Simulation summary

With RPBE+D3, we obtain for InB3P4 (P-43m, #215) (remark: doubtful) a calculated Vickers hardness (empirical relation) of 11.35 GPa, a polycrystalline P-wave velocity of 7.608 km/s, a shear sound speed (polycrystalline) of 4.455 km/s and a Debye characteristic temperature from elastic data of 598.1 K.

With DFT-PBEsol, we obtain for ordered GaP0.5As0.25Sb0.25 (R3m, #160) a volume per atom of 23 Å^3/atom.